Calculated properties

Q: What does ωB97X-D3(BJ) give for the reactant complex of the gas-phase ligand exchange Ru(acac)3 + BH3 → RuH(acac)2 + BH2OC(CH3)(CHC(CH3)(O)) (doublet; acac: acetylacetonate)?
A: The B–O distance (bond formed in the reaction) is 1.64 Å and the Mayer bond order (MBO) of the B–O bond created during the reaction is 0.47.